{"compound": "monoclinic (P21/c) HfO2 with Ce on 6.25% of the cation sites", "system": "clamped to the polar phase's (111) plane at +3% biaxial strain, in its own lowest orientation, one quasi-random Hf30Ce2O64 cell", "method": "LDA", "remark": "not checked against measurements", "theoretical electronic band gap (counting any defect levels) [eV]": 2.29}